{"compound": "B5PAs3Sb(11-20) slab", "space_group": "#160", "system": "film thickness 6.8 Å", "method": "PET-OMat-S (machine-learned potential)", "surface energy [J/m2]": 1.28}
{"compound": "ordered Cd0.5Zn0.5S0.75Se0.25(11-20) slab", "space_group": "#160", "system": "film thickness 4.0 Å", "method": "DFT-LDA", "remark": "doubtful: it includes the strain energy of another functional's geometry", "surface energy [J/m2]": 0.51}
{"compound": "Ni4Ru(110) slab", "space_group": "#87", "system": "film thickness 7.9 Å", "method": "HSE06 hybrid DFT", "remark": "doubtful: it includes the strain energy of another functional's geometry", "surface energy [J/m2]": 2.51}
{"compound": "NpAs", "space_group": "Fm-3m", "system": "(001) surface, 5.7 Å film", "method": "DFT-LDA", "remark": "doubtful: it includes the strain energy of another functional's geometry", "surface energy [J/m2]": 1.17}
{"compound": "W3Nb(110) slab", "space_group": "#225", "system": "film thickness 9.0 Å", "method": "PET-OMAD-S (machine-learned potential)", "surface energy [J/m2]": 3.20}
{"compound": "LaBa4O5(100) slab", "space_group": "#79", "system": "film thickness 8.5 Å", "method": "SevenNet-l3i5 (machine-learned potential)", "surface energy [J/m2]": 0.24}
{"compound": "Bi2AuMg6(10-10) slab", "space_group": "#189", "system": "film thickness 13.2 Å", "method": "DFT (PBEsol)", "surface energy [J/m2]": 0.51}
{"compound": "SrSn2Se3", "space_group": "P-3m1", "system": "(10-10) surface, 7.4 Å film", "method": "WC", "remark": "doubtful: it includes the strain energy of another functional's geometry", "surface energy [J/m2]": 0.51}
{"compound": "GaPtCoMn(110) slab", "space_group": "#216", "system": "film thickness 8.4 Å", "method": "r2SCAN meta-GGA", "remark": "doubtful: it includes the strain energy of another functional's geometry", "surface energy [J/m2]": 1.80}
{"compound": "InScYN3(010) slab", "space_group": "#59", "system": "film thickness 11.8 Å", "method": "DFT-LDA", "remark": "doubtful: it includes the strain energy of another functional's geometry", "surface energy [J/m2]": 1.16}
{"compound": "Y2CaTe3(010) slab", "space_group": "#71", "system": "film thickness 9.2 Å", "method": "r2SCAN meta-GGA", "surface energy [J/m2]": 0.41}
{"compound": "barium zincate(010) slab", "space_group": "#33", "system": "film thickness 3.7 Å", "method": "DFT (PBEsol)", "surface energy [J/m2]": 0.46}
{"compound": "NiMgO3(0001) slab", "space_group": "#148", "system": "film thickness 4.5 Å", "method": "rVV10", "remark": "doubtful: it includes the strain energy of another functional's geometry", "surface energy [J/m2]": 1.33}
{"compound": "ordered CaCu2Si0.5Ge0.5(10-10) slab", "space_group": "#164", "system": "film thickness 3.5 Å", "method": "PET-OMAD-S (machine-learned potential)", "surface energy [J/m2]": 1.39}
{"compound": "ScYAsTe(11-20) slab", "space_group": "#160", "system": "film thickness 10.0 Å", "method": "r2SCAN+D3(BJ)-ATM", "surface energy [J/m2]": 1.21}
{"compound": "In2Pt(311) slab", "space_group": "#225", "system": "film thickness 5.8 Å", "method": "DFT-LDA", "remark": "doubtful: it includes the strain energy of another functional's geometry", "surface energy [J/m2]": 1.41}
{"compound": "BiSrCs(101) slab", "space_group": "#129", "system": "film thickness 9.6 Å", "method": "SCAN+rVV10", "remark": "doubtful: it includes the strain energy of another functional's geometry", "surface energy [J/m2]": 0.36}
{"compound": "ordered ScTa0.5Nb0.5Ge(001) slab", "space_group": "#115", "system": "film thickness 7.4 Å", "method": "DFT (PBEsol)", "surface energy [J/m2]": 1.20}
{"compound": "Ca2AlGeAs", "space_group": "P21/m", "system": "(010) surface, 8.5 Å film", "method": "HSE06 hybrid DFT", "surface energy [J/m2]": 0.86}
{"compound": "Ni5Co4(100) slab", "space_group": "#139", "system": "film thickness 7.4 Å", "method": "r2SCAN+rVV10", "remark": "doubtful: it includes the strain energy of another functional's geometry", "surface energy [J/m2]": 2.89}
{"compound": "Co2B", "space_group": "I4/mcm", "system": "(100) surface, 9.8 Å film", "method": "HISS", "remark": "doubtful: it includes the strain energy of another functional's geometry", "surface energy [J/m2]": 1.52}
{"compound": "Ni5Co(101) slab", "space_group": "#123", "system": "film thickness 4.8 Å", "method": "PBEsol+SOC", "remark": "doubtful: it includes the strain energy of another functional's geometry", "surface energy [J/m2]": 2.69}
{"compound": "InNbTaC(11-20) slab", "space_group": "#187", "system": "film thickness 6.3 Å", "method": "SG4", "remark": "doubtful: it includes the strain energy of another functional's geometry", "surface energy [J/m2]": 2.58}
{"compound": "V2Nb2C3(001) slab", "space_group": "#12", "system": "film thickness 10.0 Å", "method": "PET-OMat-S (machine-learned potential)", "surface energy [J/m2]": 1.94}
{"compound": "AlInBP3(100) slab", "space_group": "#31", "system": "film thickness 11.1 Å", "method": "DFT-LDA", "remark": "doubtful: it includes the strain energy of another functional's geometry", "surface energy [J/m2]": 0.79}
{"compound": "Mg2Zn3S2Te3", "space_group": "R3m", "system": "(11-20) surface, 4.2 Å film", "method": "HSE06 hybrid DFT", "surface energy [J/m2]": 0.22}
{"compound": "monoclinic NiCo2Se4", "space_group": "C2/m", "system": "(001) surface, 15.8 Å film", "method": "DFT (PBEsol)", "surface energy [J/m2]": 1.31}
{"compound": "Rh2FeGe(100) slab", "space_group": "#139", "system": "film thickness 7.9 Å", "method": "WC", "remark": "doubtful: it includes the strain energy of another functional's geometry", "surface energy [J/m2]": 2.16}
{"compound": "Rb4OBr2(001) slab", "space_group": "#139", "system": "film thickness 8.5 Å", "method": "LAK", "remark": "doubtful: it includes the strain energy of another functional's geometry", "surface energy [J/m2]": 0.12}
{"compound": "Mo2CSi(11-20) slab", "space_group": "#187", "system": "film thickness 7.4 Å", "method": "HISS", "remark": "doubtful: it includes the strain energy of another functional's geometry", "surface energy [J/m2]": 2.71}
{"compound": "In3Ti4Hf2(100) slab", "space_group": "#12", "system": "film thickness 20.7 Å", "method": "r2SCAN meta-GGA", "surface energy [J/m2]": 1.75}
{"compound": "Cu2Pt3(0001) slab", "space_group": "#166", "system": "film thickness 10.8 Å", "method": "DFT-LDA", "remark": "doubtful: it includes the strain energy of another functional's geometry", "surface energy [J/m2]": 1.66}